{"formula": "Bi2Se3O9", "sg": "P2_1/c", "case": "S atom occupying an O lattice site (SO), Wyckoff position 4e at (0.06, 0.05, 0.43)", "xc": "r2SCAN with HSE06 band edges", "remark": "further charges may be stable", "zero-phonon line for electron capture in charge state +4 [eV]": 2.98, "structural relaxation energy after a defect of charge +4 captures an electron [eV]": 1.35, "avg. phonon energy (e⁻ capture at q = +4) [meV]": 28, "Huang–Rhys factor (lower bound) for electron capture in the +4 charge state": 47.4, "classical barrier for nonradiative electron capture in the +4 charge state [eV]": 0.49, "peak photon energy emitted if electron capture by the +4 charge state is radiative [eV]": 1.63}